{"formula": "orthorhombic Ba3MgTe4", "sg": "Pnma", "xc": "r²SCAN", "E_f [eV/atom]": -1.78}
{"formula": "monoclinic RbAuBr3", "sg": "C2/m", "xc": "r2SCAN+rVV10", "E_f [eV/atom]": -0.96}
{"formula": "tetragonal W5Ge3", "sg": "I4/mcm", "case": "without spin polarization", "xc": "r²SCAN", "E_f [eV/atom]": 0.23}
{"formula": "trigonal YFeAsO6", "sg": "P312", "xc": "r2SCAN+U+rVV10", "E_f [eV/atom]": -2.17}
{"formula": "monoclinic CaAlC2", "sg": "C2/m", "xc": "r2SCAN+rVV10", "E_f [eV/atom]": -0.14}
{"formula": "tetragonal Zr2VSi", "sg": "P-421m", "xc": "r²SCAN", "E_f [eV/atom]": -0.57}
{"formula": "Cu3ZrO5", "sg": "P63/mmc", "xc": "r²SCAN", "E_f [eV/atom]": -1.43}
{"formula": "orthorhombic Cr5B4", "sg": "Cmcm", "xc": "r²SCAN", "E_f [eV/atom]": -0.24}